Simulation summary

Crystal  Space group  System  Functional  Remark  Result  measured
Ni3Pt3Fe2  P4mm  -  DFT-PBEsol  -  density of states within about 0.2 eV of the Fermi energy 0.937 states/eV per atom; spin polarization near EF -54.38 %; largest on-site spin moment 3.026 μB  -
ordered W0.5Mo0.5Te2  Pmmn  -  HSE06@PBE  -  calculated Eg (direct) 1.285 eV  -
B2NP  P-6m2  -  LDA+SOC  -  V/N 11.8 Å³ per atom  -
NiCoWMn  Fmmm  -  DFT-PBE  -  calculated electronic band gap 0.00 eV  -
GaIn2N3  Cm  uniaxially strained by +1.2% along [001]  DFT-PBE  -  lattice constant a 12.71 Å; b lattice parameter 3.437 Å; unit-cell edge length c 8.304 Å; volumetric mass density 6.472 g cm⁻³; avg. NN distance rNN 2.060 Å; minimum first-shell coordination distance d_min of Ga 1.970 Å  -
ordered Sn0.75Ge0.25  C2/m  uniaxially strained by +0.75% along [100]  DFT-PBEsol  -  density of states within about 0.2 eV of the Fermi energy 0.457 states/eV per atom; strain energy 0.303 meV atom⁻¹; axial stress under uniaxial loading (tensile positive) 0.623 GPa  -
InN  F-43m  +3% uniaxial strain along [110], other dimensions held  DFT-PBEsol  -  lowest optical-branch frequency at the BZ center (negative for an imaginary mode) 426.5 1/cm  -
willemite-II silicon nitride  -  uniaxially strained by -1.5% along [001]  DFT-PBE  doubtful  electron band mass 0.61 mₑ  Si3N4 (amorphous): electron mass = 0.5 m_e (film, approximate value)